## tetragonal Cu2CrS4 (space group P-42m)
rVV10 results
computed smallest direct gap: 0.405 eV

## Pt9Pd2Au (space group P4/mmm), neutral Pt vacancy (site 2 of 4), 24-atom cell, from the pure elements
PET-OMAD-S (machine-learned potential) results
formation energy E_f: 1.14 eV

## tetragonal Zr4PtGa (space group P4/mcc)
HSE06 results
DOS near E_F (about ±0.4 eV): 0.898 states/eV per atom

## Y3Sc4InN8 (space group R3m), neutral Sc vacancy (site 3 of 4), 48-atom cell
PBEsol results
remark: doubtful: the moment doesn't fit the electron count, so bands are partly filled on this k-mesh
net spin magnetic moment per cell: 1.625 Bohr magnetons
highest spin moment of any atom: 0.244 Bohr magnetons

## tetragonal CaPt2B2C (space group I4/mmm), neutral B vacancy defect, 30 atoms/cell
revTPSS results
DOS near E_F (about ±0.4 eV): 0.217 states/eV per atom

## orthorhombic Ta4Au (space group Fmmm), (001) surface, 11.3 Å thick film
r2SCAN results
DOS near E_F (about ±0.2 eV): 0.852 states/eV per atom

## trigonal La10ZnAgPb6 (space group P-31m)
r2SCAN+SOC results
DOS near E_F (about ±0.4 eV): 1.005 states/eV per atom

## monoclinic GaSiSn2Bi2 (space group Pm)
r2SCAN results
Θ_D (elastic): 123.7 K

## ZrTiAg (space group I4mm)
PBEsol results
Θ_D (elastic): 313.0 K

## orthorhombic TiW (space group Pmmn)
r2SCAN+D3(BJ) results
DOS near E_F (about ±0.4 eV): 1.121 states/eV per atom

## orthorhombic ordered Sn0.3Si0.7 (space group Imm2), neutral Si vacancy defect (site 1 of 7), 30 atoms/cell
HSE06 results
DOS near E_F (about ±0.4 eV): 0.165 states/eV per atom

## monoclinic PdSnTe4 (space group P2/m), neutral Te vacancy defect (6-fold site), 24 atoms per supercell, pure elements as reference
PBEsol results
formation energy E_f: 1.17 eV

## V5Cr3 (space group P4/mmm), (110) surface, 10.2 Å film
HSE06 results
computed band gap: 0.00 eV

## RbAuSe (space group Cmcm), (100) surface, 13.5 Å film
r2SCAN+D3(BJ)+SOC results
γ_surf: 0.30 J/m²

## hexagonal Hf2ZrNbN4 (space group P-6m2), (11-20) surface, 7.7 Å thick film
PBEsol results
γ_surf: 2.68 J/m²

## monoclinic MnBiS2 (space group C2/m)
PET-OMat-S (machine-learned potential) results
bulk modulus B: 68 GPa